First-principles data

monoclinic TlNbOBr4 (space group C2)
functional: HSEsol
computed E_g^dir: 2.080 eV
hole effective mass (harmonic mean over directions): 0.556 m0

Zr2TiGeO8 (space group Cmmm), (010) surface, 10.0 Å film
functional: r2SCAN+D3(BJ)
computed E_g^dir: 1.253 eV